DFT results

| Compound | Symmetry | System | Method | Remark | Result |
|---|---|---|---|---|---|
| ordered Ta2.5Nb1.5Si3 | No. 38 | - | SevenNet-l3i5 (machine-learned potential) | - | E_f -0.4 eV/atom |
| Cs4PtO4 | C2/m | (010) surface, 6.6 Å film | DFT-r2SCAN | - | ionisation energy 1.6 eV |
| SrPtTeO6 | No. 149 | (11-20) facet, t_film = 7.9 Å | DFT (LDA) | doubtful: it includes the strain energy of another functional's geometry | surface formation energy 1.7 J m⁻² |
| LaOAt | - | neutral oxygen vacancy defect (VO) in a sheet, supercell of 24 atoms | DFT-HSE06 | - | electron affinity 2.3 eV |
| La2GeS5 | No. 55 | (100) facet, t_film = 3.9 Å | HSE06+BSE | doubtful | ground-state direct-exciton binding energy 1.057 eV; lowest bright exciton energy 0.752 eV |
| MgY4Te5 | No. 87 | (001) facet, t_film = 9.1 Å | DFT-r2SCAN | - | surface formation energy 0.4 J m⁻² |
| KGaSe2 | C2/c | (001) surface, 10.7 Å film | DFT-HSE06 | - | theoretical smallest direct gap 3.472 eV |
| Cs5Nb2S4Cl9 | No. 71 | zirconium atom occupying a niobium lattice site (ZrNb), substitution level 1/4 | DFT-HSE06 | - | theoretical widest band gap in the vicinity of the Fermi level 1.868 eV; theoretical energy of the lowest unoccupied state relative to the highest occupied state 1.868 eV; net μ_spin per cell 1 Bohr magnetons; maximum atom-resolved spin moment 0.626 Bohr magnetons |
| ordered Zr0.5Ti0.5Se1.5Te0.5 | No. 6 | antimony atom occupying a tellurium lattice site (SbTe) (next to 2 Ti and 1 Zr), substitution level 1/4 | r2SCAN+D3(BJ) | - | lattice constant a 6.397 Å; lattice parameter b 3.695 Å; c-axis lattice parameter 12.59 Å; average distance from the dopant site to its 3 nearest neighbors 2.900 Å; relative change in volume per atom -0.788 % |
| LaRuIn4 | - | (001)-oriented film, film thickness ~15 Å, plane indexed on the ordered lattice, Ga replacing the outermost In atoms | optB88-vdW | - | work function 3.4 eV |
| ThIrSi3 | I4mm | (100) surface, 6.4 Å film | DFT-r2SCAN | - | average nearest-neighbor distance 2.492 Å; separation of the film's two opposite outermost atomic planes 4.534 Å; shortest interatomic distance 2.271 Å |
| Au7In2Ga2 | No. 12 | - | DFT-HSE06 | - | DOS within ~0.4 eV of EF 0.242 states/eV per atom |